Calculated properties

Formula; Space group; System; Functional; Remark; Result
TiN(111), with a full layer of NH in the places of the next N; -; Hf atom (bonded to 4 I, and to 3 N of the surface) of intact adsorbed HfI4, coverage 1.08 per nm²; RPBE ΔSCF on r2SCAN+rVV10 geometries; "its lab check passed, but had no case like this; an idealized termination; its calibration, in a metal, may not carry over; less sure for a transition metal in a compound"; Hf 4f7/2 core-level binding energy relative to E_F (calibrated against one experimental peak) 16.29 eV
rutile TiO2; No. 136; Mo_Ti center, charge +1, spin 1/2, about Cs symmetry, nucleus: Ti with 6 O at 1.94 to 2.01 Å, 3.6 Å from the atom with the most spin, mean of 2 alike; r2SCAN on HSE06 geometries; "hardly checked against measurements for such a metal; its structure isn't quite that of the measured centre; in a test radical the isotropic part was over 25% off the all-electron value"; "isotropic HFCC of titanium-47 -4.47 MHz; dipolar hyperfine constant T for ⁴⁷Ti (A∥ = a_iso + 2T) -0.54 MHz"
reaction SiH3CH3* → CH3* + SiH3* on Ru/Si-terminated CsCl-type RuSi(110) precovered with 8.2 CH3 per nm²; -; 0.97 nm² cell; RPBE//rev-vdW-DF2; "not checked against measurements; the surface itself rearranges; the layer rearranges into a higher form than its reference, and a lower one may exist"; reaction energy with each species adsorbed separately 1.56 eV
amorphous InGaZnO_x (In/Ga/Zn molar ratio 1/4/1); -; "In atom (neighbours O at 2.06, 2.11, 2.15, 2.16 and 2.25 Å; nearest metal Zn at 3.07 Å; 4.35 Å from the defect) at an O vacancy with one H 3.7 Å away (charge 0; as H on metal; the missing O was bonded to 3 Ga; the metals nearest to the vacant site are Ga at 1.5 Å, Zn at 2.1 Å, Ga at 2.6 Å, Ga at 3.1 Å and In at 4.0 Å)"; LAK on r2SCAN geometries; "a learned potential made the glass; this form is never the stable one in HSE06"; "s contribution to the local spin moment in the PAW sphere 0.002 electrons; p-electron spin moment of the atom within its PAW sphere 0.001 electrons; d component of the site-projected spin magnetisation (PAW sphere) 0.001 electrons"
ZnO(0001) (wurtzite, hydroxylated, 5.6 bridging OH/nm²); -; "surface Zn atom (bonded to 4 O; 1.3 Å below the adsorbate-free surface's top heavy atom) beside intact adsorbed SiH4, coverage 0.92 per nm²"; r2SCAN ΔSCF on r2SCAN+rVV10 geometries; "its lab check passed, but had no case like this; the slab has an unscreened polarization field; the slab's own field lowers the top's lines by roughly 0.2 eV against the substrate's; at best metastable, as a reacted form is lower; a bond of the surface opens"; "Zn 2p3/2 chemical shift referenced to the substrate's own Zn 2p3/2 line 0.41 eV; Zn 2p3/2 CLS in the initial-state approximation, relative to the substrate peak 0.21 eV"
bare Rh(111); -; "band of the C-H stretch of CH bonded to two C and Rh (the higher in wavenumber of 2 such; 4 modes per cell) at the reacting site before the step C5H5* + H* → CpH (earlier: CpH dissociates at a bond to H), 1.0 nm² cell"; r2SCAN+rVV10; not checked against measurements; absolute IR intensity A per cell (E-field perpendicular to the surface) 0.6 km/mol
α-cristobalite SiO2(101) surface with 4.9 single silanols/nm²; -; "etch step (*O)3SiF + H2O(g) → (*O)2SiF(OH) + *OH (H2O breaking the Si-O back bond; biaxially strained by +4%), 1.76 nm² cell"; rev-vdW-DF2//r2SCAN+rVV10; "not checked against measurements; the reference surface relaxed to a lower form"; "binding energy of the reactant to the surface (negative if bound) -0.63 eV; E(product) − E(separated reactants) 0.15 eV; ΔE_rxn (separated reactants → product, best site found) -0.12 eV"
AlSb; No. 216; Al primary knock-on atom (PKA), bonded to 4 Sb, 144-atom cell at 0 K, kicked along [0.34 0.92 -1], 49° from pointing at a bonded neighbour, on a line that passes 1.1 Å from the Al atom 4.2 Å ahead, one trajectory after a recoil of 7.57 eV; r2SCAN molecular dynamics; -; "potential energy increase ΔU with respect to the ideal lattice after 4.38 fs 0.36 eV; potential energy increase ΔU with respect to the ideal lattice after 5.94 fs 0.61 eV; potential energy increase ΔU with respect to the ideal lattice after 7.54 fs 0.92 eV; potential energy increase ΔU with respect to the ideal lattice after 10.84 fs 1.61 eV; potential energy increase ΔU with respect to the ideal lattice after 16.18 fs 2.45 eV; potential energy increase ΔU with respect to the ideal lattice after 23.86 fs 2.62 eV"